Simulation summary

Task: estimate the r²SCAN result for an In atom (bonded to 6 O; to 5 O without the defect; 3.75 Å from the defect) at interstitial H (charge -1; as H on metal; nearest metals Zn at 1.7 Å, Zn at 1.7 Å, In at 3.2 Å, In at 3.2 Å and Zn at 3.5 Å) in amorphous multicomponent oxide with In, Ga and Zn cations in a mole ratio of 2:1:2 (remark: not checked against measurements; a learned potential made the glass; usually not the lowest form at this charge; without the cell's charged background, about 0.2 eV higher per unit of positive charge; with the core hole its sign may differ).
Answer: initial-state contribution to the In 1s binding energy shift from the average over In atoms in the defect-free film 0.07 eV and ΔE_B(In 1s, initial state) with respect to the same site in the defect-free cell -0.04 eV

Q: What does r²SCAN give for an In atom (bonded to 6 O; 3.12 Å from the defect) at interstitial H (charge -1; as H on metal; nearest metals In at 1.8 Å, In at 2.0 Å, Ga at 2.9 Å, In at 3.1 Å and In at 3.3 Å) in a-In-Ga-O (cation ratio In:Ga = 3:1) (remark: not checked against measurements; a learned potential made the glass; usually not the lowest form at this charge; without the cell's charged background, about 0.2 eV higher per unit of positive charge; with the core hole its sign may differ)?
A: The initial-state contribution to the In 1s binding energy shift from the average over In atoms in the defect-free film is -0.13 eV and the ΔE_B(In 1s, initial state) with respect to the same site in the defect-free cell is -0.30 eV.

Q: What does r²SCAN give for an In atom (bonded to 6 O; 3.90 Å from the defect) at an O vacancy (charge 0; the missing O was bonded to 2 In and 1 Ga; nearest metals In at 1.3 Å, In at 1.9 Å, Ga at 2.6 Å, Zn at 3.1 Å and In at 3.9 Å) in amorphous multicomponent oxide with In, Ga and Zn cations in a mole ratio of 4:1:1 (remark: not checked against measurements; a learned potential made the glass; with the core hole its sign may differ)?
A: The initial-state contribution to the In 1s binding energy shift from the average over In atoms in the defect-free film is -0.39 eV and the ΔE_B(In 1s, initial state) with respect to the same site in the defect-free cell is -0.04 eV.

Task: estimate the r²SCAN result for an In atom (bonded to 6 O; 3.12 Å from the defect) at an O vacancy with one H 2.7 Å away (charge -1; as H on metal; the missing O was bonded to 1 In, 1 Ga and 1 Zn; the metals nearest to the vacant site are In at 1.3 Å, Ga at 1.6 Å, Zn at 2.7 Å, In at 3.1 Å and Ga at 3.4 Å) in amorphous InGaZnO4 (cooled at 270 K/ps) (remark: not checked against measurements; a learned potential made the glass; metals trap two of the electrons, and in HSE06 such forms are almost never as stable as charge +1; without the cell's charged background, about 0.2 eV higher per unit of positive charge; with the core hole its sign may differ).
Answer: initial-state contribution to the In 1s binding energy shift from the average over In atoms in the defect-free film 0.34 eV and ΔE_B(In 1s, initial state) with respect to the same site in the defect-free cell 0.32 eV

Q: What does r²SCAN give for an In atom (neighbours O at 2.06, 2.10, 2.16 and 2.20 Å; H at 1.92 Å; nearest metal Zn at 2.93 Å; 1.92 Å from the defect) at an O vacancy holding one H (charge +1; as H on metal; the missing O was bonded to 3 In and 1 Zn; nearest metals In at 2.1 Å, Zn at 2.4 Å, In at 2.6 Å, In at 2.7 Å and In at 3.0 Å) in a-In-Zn-O (cation ratio In:Zn = 2:1) (remark: not checked against measurements; a learned potential made the glass; includes a lasting rearrangement of the glass; without the cell's charged background, about 0.2 eV higher per unit of positive charge; with the core hole its sign may differ)?
A: The initial-state contribution to the In 1s binding energy shift from the average over In atoms in the defect-free film is 0.31 eV and the ΔE_B(In 1s, initial state) with respect to the same site in the defect-free cell is 0.59 eV.

Task: estimate the r²SCAN result for an In atom (bonded to 5 O; 2.85 Å from the defect) at two interstitial H from a split H2 (charge 0; as one H on metal and a hydroxyl; the metals nearest to either H are In at 1.8 Å, Zn at 2.3 Å, Zn at 2.4 Å, In at 2.8 Å and In at 2.8 Å) in amorphous In-Zn oxide (In:Zn = 5:1) (remark: not checked against measurements; a learned potential made the glass; with the core hole its sign may differ).
Answer: initial-state contribution to the In 1s binding energy shift from the average over In atoms in the defect-free film 0.35 eV and ΔE_B(In 1s, initial state) with respect to the same site in the defect-free cell 0.33 eV

Q: What does r²SCAN give for an In atom (bonded to 4 O; 3.25 Å from the defect) at an O vacancy holding one H (charge -1; as H on metal; the missing O was bonded to 1 In, 1 Ga and 2 Zn; nearest metals Ga at 1.9 Å, Zn at 2.1 Å, In at 2.4 Å, Zn at 2.6 Å and In at 3.3 Å) in amorphous In-Ga-Zn oxide (In:Ga:Zn = 1:1:4) (remark: not checked against measurements; a learned potential made the glass; it may ionize in a larger cell; metals trap two of the electrons, and in HSE06 such forms are almost never as stable as charge +1; without the cell's charged background, about 0.2 eV higher per unit of positive charge; with the core hole its sign may differ)?
A: The initial-state contribution to the In 1s binding energy shift from the average over In atoms in the defect-free film is 0.17 eV and the ΔE_B(In 1s, initial state) with respect to the same site in the defect-free cell is -0.36 eV.

Q: What does r²SCAN give for an In atom (bonded to 6 O; 2.07 Å from the defect) at an O vacancy (charge +2; the missing O was bonded to 2 In and 2 Zn; nearest metals In at 2.1 Å, Zn at 2.4 Å, In at 2.6 Å, Zn at 2.8 Å and Zn at 2.8 Å) in amorphous multicomponent oxide with In, Ga and Zn cations in a mole ratio of 5:1:3 (remark: not checked against measurements; a learned potential made the glass; includes a lasting rearrangement of the glass; without the cell's charged background, about 0.2 eV higher per unit of positive charge; with the core hole its sign may differ)?
A: The initial-state contribution to the In 1s binding energy shift from the average over In atoms in the defect-free film is 0.32 eV and the ΔE_B(In 1s, initial state) with respect to the same site in the defect-free cell is 0.36 eV.